[a learned potential, on slabs that it relaxed and DFT didn't] CsNb6P3S6 (space group P-62m): weighted surface energy ⟨γ⟩ from the Wulff construction (slabs optimised with an ML potential, not with DFT) = 0.69 J m⁻², area fraction of the dominant facet family in the Wulff shape (MLIP-relaxed slabs, no DFT relaxation) = 59 %, Wulff shape flatness (MLIP-relaxed slabs, no DFT relaxation) = 3.57, equilibrium crystal shape (ECS) elongation from MLFF-relaxed slabs without DFT relaxation = 1, Wulff shape sphericity (MLIP-relaxed slabs, no DFT relaxation) = 0.73
[a learned potential, on slabs that it relaxed and DFT didn't] Sr3Cr2Ge3O12 (space group Ia-3d): weighted surface energy ⟨γ⟩ from the Wulff construction (slabs optimised with an ML potential, not with DFT) = 1.56 J m⁻², area fraction of the dominant facet family in the Wulff shape (MLIP-relaxed slabs, no DFT relaxation) = 62 %, Wulff shape flatness (MLIP-relaxed slabs, no DFT relaxation) = 1, equilibrium crystal shape (ECS) elongation from MLFF-relaxed slabs without DFT relaxation = 1, Wulff shape sphericity (MLIP-relaxed slabs, no DFT relaxation) = 0.95
[a learned potential, on slabs that it relaxed and DFT didn't] La2O2Te (space group I4/mmm): weighted surface energy ⟨γ⟩ from the Wulff construction (slabs optimised with an ML potential, not with DFT) = 0.90 J m⁻², area fraction of the dominant facet family in the Wulff shape (MLIP-relaxed slabs, no DFT relaxation) = 66 %, Wulff shape flatness (MLIP-relaxed slabs, no DFT relaxation) = 1.35, equilibrium crystal shape (ECS) elongation from MLFF-relaxed slabs without DFT relaxation = 1, Wulff shape sphericity (MLIP-relaxed slabs, no DFT relaxation) = 0.89
[a learned potential, on slabs that it relaxed and DFT didn't] ScV2O4 (space group Fd-3m): weighted surface energy ⟨γ⟩ from the Wulff construction (slabs optimised with an ML potential, not with DFT) = 1.29 J m⁻², area fraction of the dominant facet family in the Wulff shape (MLIP-relaxed slabs, no DFT relaxation) = 92 %, Wulff shape flatness (MLIP-relaxed slabs, no DFT relaxation) = 1, equilibrium crystal shape (ECS) elongation from MLFF-relaxed slabs without DFT relaxation = 1, Wulff shape sphericity (MLIP-relaxed slabs, no DFT relaxation) = 0.84
[a learned potential, on slabs that it relaxed and DFT didn't] Zr3O (space group P6222): weighted surface energy ⟨γ⟩ from the Wulff construction (slabs optimised with an ML potential, not with DFT) = 2.04 J m⁻², area fraction of the dominant facet family in the Wulff shape (MLIP-relaxed slabs, no DFT relaxation) = 33 %, Wulff shape flatness (MLIP-relaxed slabs, no DFT relaxation) = 1, equilibrium crystal shape (ECS) elongation from MLFF-relaxed slabs without DFT relaxation = 1.03, Wulff shape sphericity (MLIP-relaxed slabs, no DFT relaxation) = 0.96
[a learned potential, on slabs that it relaxed and DFT didn't] CsSi13P3 (space group Pmmn): weighted surface energy ⟨γ⟩ from the Wulff construction (slabs optimised with an ML potential, not with DFT) = 0.68 J m⁻², area fraction of the dominant facet family in the Wulff shape (MLIP-relaxed slabs, no DFT relaxation) = 65 %, Wulff shape flatness (MLIP-relaxed slabs, no DFT relaxation) = 3.4, equilibrium crystal shape (ECS) elongation from MLFF-relaxed slabs without DFT relaxation = 1.07, Wulff shape sphericity (MLIP-relaxed slabs, no DFT relaxation) = 0.70
[a learned potential, on slabs that it relaxed and DFT didn't] CsHf6Zr3N12 (space group P31m): weighted surface energy ⟨γ⟩ from the Wulff construction (slabs optimised with an ML potential, not with DFT) = 0.69 J m⁻², area fraction of the dominant facet family in the Wulff shape (MLIP-relaxed slabs, no DFT relaxation) = 73 %, Wulff shape flatness (MLIP-relaxed slabs, no DFT relaxation) = 5.03, equilibrium crystal shape (ECS) elongation from MLFF-relaxed slabs without DFT relaxation = 1, Wulff shape sphericity (MLIP-relaxed slabs, no DFT relaxation) = 0.59
[a learned potential, on slabs that it relaxed and DFT didn't] Rb2Mo3O10 (space group Pnma): weighted surface energy ⟨γ⟩ from the Wulff construction (slabs optimised with an ML potential, not with DFT) = 0.32 J m⁻², area fraction of the dominant facet family in the Wulff shape (MLIP-relaxed slabs, no DFT relaxation) = 59 %, Wulff shape flatness (MLIP-relaxed slabs, no DFT relaxation) = 1.26, equilibrium crystal shape (ECS) elongation from MLFF-relaxed slabs without DFT relaxation = 1.7, Wulff shape sphericity (MLIP-relaxed slabs, no DFT relaxation) = 0.86
[a learned potential, on slabs that it relaxed and DFT didn't] CsRbZn8Sb2Te6O32 (space group P-1): weighted surface energy ⟨γ⟩ from the Wulff construction (slabs optimised with an ML potential, not with DFT) = 0.95 J m⁻², area fraction of the dominant facet family in the Wulff shape (MLIP-relaxed slabs, no DFT relaxation) = 21 %, Wulff shape flatness (MLIP-relaxed slabs, no DFT relaxation) = 1.15, equilibrium crystal shape (ECS) elongation from MLFF-relaxed slabs without DFT relaxation = 1.35, Wulff shape sphericity (MLIP-relaxed slabs, no DFT relaxation) = 0.91
[a learned potential, on slabs that it relaxed and DFT didn't] NaGaSi2Te6 (space group I4/mcm): weighted surface energy ⟨γ⟩ from the Wulff construction (slabs optimised with an ML potential, not with DFT) = 0.25 J m⁻², area fraction of the dominant facet family in the Wulff shape (MLIP-relaxed slabs, no DFT relaxation) = 34 %, Wulff shape flatness (MLIP-relaxed slabs, no DFT relaxation) = 1, equilibrium crystal shape (ECS) elongation from MLFF-relaxed slabs without DFT relaxation = 3.15, Wulff shape sphericity (MLIP-relaxed slabs, no DFT relaxation) = 0.81
[a learned potential, on slabs that it relaxed and DFT didn't] Fe5Sn2B (space group I4/mcm): weighted surface energy ⟨γ⟩ from the Wulff construction (slabs optimised with an ML potential, not with DFT) = 1.32 J m⁻², area fraction of the dominant facet family in the Wulff shape (MLIP-relaxed slabs, no DFT relaxation) = 41 %, Wulff shape flatness (MLIP-relaxed slabs, no DFT relaxation) = 1.06, equilibrium crystal shape (ECS) elongation from MLFF-relaxed slabs without DFT relaxation = 1, Wulff shape sphericity (MLIP-relaxed slabs, no DFT relaxation) = 0.97
[a learned potential, on slabs that it relaxed and DFT didn't] ZrTi3Ru4 (space group Im-3m): weighted surface energy ⟨γ⟩ from the Wulff construction (slabs optimised with an ML potential, not with DFT) = 3.07 J m⁻², area fraction of the dominant facet family in the Wulff shape (MLIP-relaxed slabs, no DFT relaxation) = 44 %, Wulff shape flatness (MLIP-relaxed slabs, no DFT relaxation) = 1, equilibrium crystal shape (ECS) elongation from MLFF-relaxed slabs without DFT relaxation = 1, Wulff shape sphericity (MLIP-relaxed slabs, no DFT relaxation) = 0.98